When the band of the antisymmetric deformation of CH3 bonded to Al and Rh (the lower in wavenumber of 2 such; one mode per cell) at the reacting site before the step Cl* + AlMe2* → AlMe2Cl (earlier: AlMe2Cl monomer dissociates at its bond to Cl) on adsorbate-free Rh(111) (1.0 nm² cell) is calculated with rev-vdW-DF2 (remark: not checked against measurements), the infrared intensity per cell for polarization perpendicular to the surface is 0.0 km/mol.
We ran DFT-r2SCAN on interstitial Ag in amorphous SiOCN containing 11% H (charge +1, mean over cells' lowest sites) (remark: the glass is a bond-switching model) and found that its Ag Bader charge is 0.69 e and its total magnetic moment is 0.0 μB.
When the In_Ti defect 0.4 Å beneath the Si/Ti-terminated (210) surface of TiSi (axes b < c < a) is calculated with rev-vdW-DF2 (remark: this method missed its lab check on pure metals), the ΔE_sub (In from InH3(g) − 3/2 H2(g), Ti to Ti(s)) is -0.53 eV and the energy of segregation from the corresponding site 5.1 Å deep to this site (negative if favorable) is -2.48 eV.
When silicon–bromine bond cleavage by HF in aqueous media on a halogen-etched silicon surface modeled as a SiH2(SiH3)–Br cluster (3 further explicit waters, etchant at 1 mol/L, associative path) is calculated with r2SCAN-D4/SMD//B3LYP-D4 (remark: this method missed its lab check; rough, as its top isn't a saddle), the log₁₀(k_TST/s⁻¹) per bond (25 °C, [etchant] = 1 M) is 7.5.
We ran HSE06 on r2SCAN+rVV10 geometries on ZrO2:Al,Cl (antipolar Pbca, Al = 3.12% of cations, Cl = 1.56% of anions) (stress-free, one quasi-random Zr31AlO63Cl cell) (remark: not checked against measurements) and found that its calculated E_gap (counting any defect levels) is 5.14 eV.
We ran r2SCAN+rVV10//rev-vdW-DF2 on IrF6* → IrF5* + F* on Ir(111) precovered with 5.8 CO/nm² (1.03 nm² cell) (remark: the same calculation in rev-vdW-DF2 missed its lab check on clean surfaces' barriers; it binds differently on the clean surface) and found that its coverage-induced shift of the transition-state energy from its clean-surface value, both relative to the gas phase is -0.12 eV.
When the Hf_Al–Sc_Al complex in wurtzite aluminium nitride (charge 0, spin 1/2, about C1 symmetry, nucleus: Al with 4 N at 1.88 to 1.89 Å, 5.4 Å from the atom with the most spin) is calculated with r2SCAN on HSE06 geometries (remark: the isotropic part lacks core polarization), the isotropic component of the aluminum-27 hyperfine interaction is 20.3 MHz and the ²⁷Al anisotropic hyperfine constant b (A∥ = a + 2b) is 0.90 MHz.
When the reaction Zr(CH3COO)* + F* + CH3COOH(g) → Zr(CH3COO)2* + HF(g) at a top Zr atom (originally bonded to 6 F) on β-ZrF4 (100) facet (1.54 nm² cell) is calculated with HSE06-D3(BJ)//r2SCAN+rVV10 (remark: not checked against measurements), the reaction energy of the ligand's uptake is -0.39 eV.